DFT results

According to r²SCAN-D4//ωB97X-D3(BJ), free-electron attachment to gas-phase Al(SH) producing the atomic aluminum anion and neutral SH (remark: not checked against measurements) has a thermochemical threshold Eth(0 K) of 3.22 eV.